DFT results

silver arsenate (space group P-43n, no. 218), Ti_As center, 1 in 4
functional: DFT-LDA
remark: doubtful: it includes the strain energy of another functional's geometry
substitution energy E_sub: -4.66 eV